DFT results

Q: What does r2SCAN+rVV10 give for the (0 0 1) surface of Au3AlN20O56 (space group #2) (remark: may be polar)?
A: The surface energy is 0.31 J/m2.

Task: estimate the r2SCAN result for CuHo2S (space group #63) (remark: 4f moments left out).
Answer: net magnetic moment 0.00 μB/atom

Q: What does r2SCAN give for the (113) surface of La4CoSn8 (space group Pmm2)?
A: The surface energy is 0.79 J/m2.

Q: What does r2SCAN+rVV10 give for Ag7Ba8KTe8F8 (space group #119)?
A: The volume is 25.3 Å³/atom.

Q: What does derived from HSE06, and from the study of doping limits (r2SCAN+rVV10, against HSE06's band edges) give for MgSb2Se4 (space group #12)?
A: The span between the two doping limits is 0.71 eV.

Task: estimate the r2SCAN result for the (121) surface of NbNi4 (space group I4/m) (remark: on (121), with the saddle 0.49 eV below the gas).
Answer: barrier to splitting gaseous H2O in r2SCAN 0.00 eV

Q: What does the study of doping limits (r2SCAN, against HSE06's band edges) give for In3ScS6 (space group #146)?
A: The n-type doping limit below the conduction-band bottom is -0.17 eV, the p-type doping limit above the valence-band top is 0.79 eV and the lower doping limit is -0.17 eV.

Q: What does r2SCAN+U give for potassium nickel(IV) periodate (space group #149)?
A: The shear modulus is 33 GPa and the Young's modulus is 85 GPa.

Q: What does r2SCAN give for SnAu2SrS4 (space group #23)?
A: The net magnetic moment is 0.00 μB/atom.

Task: estimate the r2SCAN+rVV10 result for TiIn31Te16S32 (space group #1).
Answer: volume 30.9 Å³/atom

Q: What does r2SCAN give for the (01-11) surface of Co2Fe7 (space group #164)?
A: The work function is 3.89 eV.

Q: What does r2SCAN+rVV10 give for Zn2Ba5 (space group #15)?
A: The theoretical band gap is 0.00 eV.

Task: estimate the r2SCAN result for Ru2LaAsN (space group #63).
Answer: volume 16.2 Å³/atom

Task: estimate the r2SCAN result for Cu3Cl4 (space group #121).
Answer: density 3.74 g/cm³, energy above competing phases -39 meV/atom, cohesive energy 3.10 eV/atom and states at Fermi level 0.82 per eV per atom

Task: estimate the SCAN result for Zr3Ca2O8 (space group #12).
Answer: theoretical band gap 4.29 eV

Q: What does DD-r2SCANH with spin-orbit coupling give for Cu4Al4MoO32S7 (space group #8)?
A: The theoretical band gap is 5.29 eV.

Task: estimate the r2SCAN result for Gd2S3-type Y2O3 (space group Pnma).
Answer: formation energy -3.77 eV/atom
When Y2O3 (C) is measured, the formation enthalpy is -1905.3 kJ/mol (298 K).

Q: What does HSEsol give for ordered Mg0.1875Hg0.0625Zn0.75Te (space group #119)?
A: The volume is 29.2 Å³/atom.

Task: estimate the r2SCAN result for HgAu2Eu (space group #63).
Answer: formation energy -0.60 eV/atom

Q: What does r2SCAN give for YFe4Ge2 (space group P42/mnm)?
A: The bulk modulus is 124 GPa.

Q: What does r2SCAN give for Ca2Ni2H5 (space group P4/mmm)?
A: The volume is 9.5 Å³/atom.

Task: estimate the r2SCAN+U result for the (0 1 1) surface of double perovskite MnNiLu2O6 (on: anion).
Answer: adsorption energy of H on an anion -1.51 eV

Q: What does DD-RSH-CAM with spin-orbit coupling give for ZnBaB2O5 (space group #5)?
A: The theoretical band gap is 7.82 eV.

Q: What does r2SCAN give for Ga12RuTb4 (space group #229)?
A: The density is 8.31 g/cm³, the energy above competing phases is 19 meV/atom and the states at Fermi level is 0.45 per eV per atom.